[r2SCAN meta-GGA] cobalt zirconium silicide Co2ZrSi2 (I4/mmm), biaxial ε_∥ = +1.5%, (100) plane (remark: doubtful): E_strained − E_unstrained = 6.669 meV per atom
[HSE06 hybrid DFT] HfCr3C2N2 (R-3m) (remark: not the ground state): net spin moment = 0.99 μB per atom
[HSE06 hybrid DFT] YLaSbP (R3m): mean density of states in a window of roughly ±0.2 eV centred on E_F = 0.097 states/eV per atom, G_H = 43.17 GPa, Young's modulus (Voigt–Reuss–Hill average) = 107.4 GPa, elastic modulus C11 = 120.4 GPa, elastic modulus C12 = 36.90 GPa, elastic modulus C13 = 49.63 GPa
[GGA-PBEsol] V-Hg compound VHg (P2_1/m): lattice constant a = 2.889 Å, lattice parameter b = 2.854 Å, c-axis lattice parameter = 8.352 Å, theoretical density = 12.13 g/cm^3, avg. NN distance r_NN = 2.612 Å, conventional-cell β = 91.34 degrees
[AM05] BaCa2Sn (Cmcm): mean atomic volume = 38.5 Å3/atom
[HSE06+BSE] CaB4O7 (Cmcm), biaxial ε_∥ = +2.4%, (001) plane: electron–hole binding energy of the lowest direct excitonic state = 0.974 eV, refractive index n at 589 nm with electron-hole interaction = 1.781
[optB88-vdW] lead zinc telluride PbZnTe2 (R3m), biaxial ε_∥ = +2%, (0001) plane: harmonic mean of the directional hole effective masses = 0.419 m0
[r²SCAN+D3(BJ)] tantalum platinum sulfide TaPtS4 (P2/m): mean density of states in a window of roughly ±0.2 eV centred on E_F = 0.529 states/eV per atom